First-principles data

## Ga2Te5 in C2/m
r2SCAN+rVV10 results
atomic volume: 32.0 Å³/atom